Computed values

compound	symmetry	method	result
CaCdPH	P6_3mc	r2SCAN shifted to the HSE06 gap	refractive index perpendicular to the c axis at 589 nm 3.11; refractive index nc at 589 nm 2.86
Nd2Cu2O2SeS	P4mm	r2SCAN	DOS effective mass md* of the conduction band 0.39 m₀; effective conduction band density of states (300 K) 6.1e+18 cm⁻³; spacing of the two lowest CBs 0.35 eV; mh 1.1 m₀; DOS effective mass m*_DOS (holes) 2.6 m₀; valence band effective density of states Nv at 300 K 1e+20 cm⁻³
HfRuGa	P-62m	r2SCAN	DOS at EF 0.27 per eV per atom
Rb2NaAlCl6	Fm-3m	r2SCAN+rVV10	rubidium 4p occupation number per atom 6.0; occupied Rb 4p band centre relative to the VBM -8.62 eV; aluminum 3p occupation number per atom 1.6; chlorine 3p occupation number per atom 5.6; occupied Cl 3p band centre relative to the VBM -1.46 eV
Nb3Mo2Fe	Cmmm	r2SCAN with spin–orbit coupling	MCA constant 0.18 MJ/m³; magnetic anisotropy ΔE 0.11 meV per magnetic atom; magnetic polarization J (spin only) 0.16 T
CsLu5Se8	C2/m	r2SCAN+rVV10 shifted to the HSE06 gap	calculated absorption onset relative to the band gap 0.43 eV; lowest photon energy with direct absorption coefficient α_dir ≥ 10 μm⁻¹ 3.45 eV; α_direct at λ = 589 nm 0.00 per μm; limiting efficiency of a 0.5-micrometre-thick solar cell based on the direct absorption spectrum 5.7 %
LaPt2In	R-3m	r2SCAN	distance between the nearest platinum and indium atoms 2.75 Å; distance between the nearest lanthanum and platinum atoms 3.09 Å
PdCu3Zn4	I4/mmm	r2SCAN	reflectivity for light of wavelength 450 nm 39 %; reflectivity for light of wavelength 550 nm 83 %; reflectivity for light of wavelength 633 nm 91 %; reflectivity for light of wavelength 650 nm 92 %